Computed values

| Compound | Space group | Functional | Result |
|---|---|---|---|
| samarium cobalt carbide (SmCoC2) | Amm2, No. 38 | r2SCAN meta-GGA | states at the Fermi level per eV per atom of its element (Sm 5d) 0.26; states at the Fermi level per eV per atom of its element (Co 3d) 0.74; states at the Fermi level per eV per atom of its element (C 2p) 0.12 |
| CrFeAl4 intermetallic | P4/mmm, No. 123 | r2SCAN meta-GGA | plasma frequency 1.97 eV; rms Fermi velocity 4.45 ×10⁵ m/s; resistivity times mean free path 61.3 ×10⁻¹⁶ Ω m²; lowest plasma frequency 0.36 eV; highest plasma frequency 2.40 eV; resistivity times mean free path along best axis 41.7 ×10⁻¹⁶ Ω m² |
| YNi3Be2 | P6/mmm | r2SCAN meta-GGA | unscreened plasma energy of free electrons 4.90 eV; least unscreened plasma energy over polarisations 3.63 eV; lowest plasmon 11.54 eV; plasmonic quality −ε1/ε2 at 633 nm 1.0; sunlight absorbed by an opaque piece 33 %; daylight through a 10 nm film 36 % |
| CsAgNiCl6 | P312 | r²SCAN+U+rVV10 | electron mass (in the ab plane) 8.8 m_e |